With DFT-r2SCAN, we obtain for Ti2NbWAl2 [I4mm] a volume of 16.3 Å³ per atom.
With DFT (LDA), we obtain for Ge3Si [R3m, No. 160] ((0001) in-plane biaxial strain of +2%) a volume of 22.7 Å³ per atom.
Calculations on ZrFeIrIn [F-43m, No. 216] (keeping the TiFeIrIn lattice) with SOGGA (remark: without LO-TO splitting) yield a highest zone-center phonon of 257 cm⁻¹.
With DFT-r2SCAN, we obtain for Pt5SnSi [P4/mmm, No. 123] a density of states within about 0.2 eV of the Fermi level of 0.145 states/eV per atom.